Computed values

Q: What does DFT-HSE06 give for Fe_Mo–V_S complex in free-standing monolayer 2H-MoS2 (remark: not checked against measurements)?
A: The binding energy (positive if they attract) (between neutral defects) is 1.50 eV.

Task: estimate the rev-vdW-DF2 result for a vacancy of Se beside a vacancy of Se across the layer in free-standing monolayer 2H-WSe2 (remark: not checked against measurements).
Answer: binding energy (positive if they attract) (between neutral defects) 0.51 eV

Task: estimate the rev-vdW-DF2 result for H_ad–Ta_W complex, free-standing 2H-phase WS2 single layer (remark: the same atoms are lower as another defect; not checked against measurements).
Answer: binding energy (positive if they attract) (between neutral defects) 1.52 eV